Formula & Symmetry & System & Method & Remark & Result \\
\hline
Y3Pd2In3 & P-62m & -2.4% biaxial strain in the (0001) plane & HSE06 hybrid DFT & - & volume 23 Å³ per atom \\
rhombohedral intermetallic Ta$_2$W$_3$Mo$_2$ & R-3m, rhombohedral & (0001) in-plane biaxial strain of +2%, no out-of-plane cell relaxation & PET-MAD-S 1.6 (machine-learned potential) & - & energy relative to the unstrained cell 18.60 meV/atom; mean in-plane stress, positive in tension 8.777 GPa \\
triclinic Ga$_6$PAs$_2$Sb$_3$ & P1, triclinic & - & B3LYP & - & calculated smallest direct gap 0.606 eV \\
tetragonal intermetallic Pd$_7$Cu & I4/mmm, tetragonal & using the Ag$_7$Cu cell parameters & SevenNet-l3i5 (machine-learned potential) & - & bulk modulus 61 GPa \\
orthorhombic nitrous oxide & Pnma, orthorhombic & under 2 GPa & HSE06+D3 & - & longest distance from O to its first shell of neighbours 1.186 Å; change in volume -15.95 % \\
FeCoAs & P-62m & - & DFT (PBEsol) & - & lattice constant a 5.894 Å; lattice constant c 3.544 Å; density 8.864 g/cm³; mean distance to the nearest neighbour 2.293 Å \\
tetragonal silver zinc niobium oxide AgZnNbO$_4$ & I-4, tetragonal & (001) biaxial strain, ε = +1.5% & HSE06 hybrid DFT & - & calculated smallest direct gap 4.415 eV; energy relative to the unstrained cell 0.694 meV/atom; mean in-plane stress, positive in tension 0.554 GPa \\
87R-silicon carbide & - & (0001) biaxial strain, ε = +2.4% & r2SCAN meta-GGA & - & energy relative to the unstrained cell 21.91 meV/atom; mean in-plane stress, positive in tension 13.49 GPa \\
Ti5ZnSi2 & I4/mmm & - & r2SCAN meta-GGA & - & density 4.933 g/cm³; mean distance to the nearest neighbour 2.706 Å; lattice constant a 3.894 Å; lattice constant c 16.03 Å; mean distance from the Si site to its 12 nearest neighbours 2.720 Å \\
tetragonal Pb$_3$Ge$_2$Sn & I-4m2, tetragonal & - & AM05 & - & volume 34 Å³ per atom \\
tetragonal iron gallium silicide Fe$_5$Ga$_2$Si & I4/mmm, tetragonal & (001) biaxial strain, ε = -1.5% & DFT (PBEsol) & - & magnetic moment 0.3 μB per atom \\
rhombohedral GeBi$_2$Se$_2$Te$_2$ & R-3m, rhombohedral & - & MS-B86bl & - & density of states within about 0.2 eV of the Fermi level 0.415 states/eV per atom \\
triclinic C$_4$H$_8$N$_{10}$O$_8$ & P-1, triclinic & - & HSE06+BSE & - & binding energy of the lowest direct exciton 2.167 eV; energy of the lowest bright exciton 2.180 eV \\
triclinic B$_2$Al$_3$InN$_6$ & P1, triclinic & - & DFT (PBEsol) & - & onset of strong absorption (10 per μm) 3.840 eV; reflectance at 589 nm 18.02 %; refractive index at 589 nm 2.475; extinction coefficient at 589 nm 0.000; refractive index at 193 nm 2.729; extinction coefficient at 193 nm 1.092 \\
monoclinic zirconium vanadium boride Zr$_2$V$_2$B$_3$ & C2/m, monoclinic & - & PBEsol+DMFT & - & largest lasting moment of a d shell in the paramagnet 0.224 μB; largest instantaneous moment of a d shell 1.770 μB; mass enhancement of the quasiparticles 1.169 \\
hexagonal lithium indium carbide LiInC & P6$_3$/mmc, hexagonal & - & DFT (PBEsol) & doubtful: the gap is so narrow that the bands may be inverted & electron effective mass 0.05 electron masses \\